Computed values

With r²SCAN, from the Fermi surface, we obtain for the scandium tungsten silicide Sc2W3Si4 in Pnma, #62 a mean plasma frequency of 1.21 eV.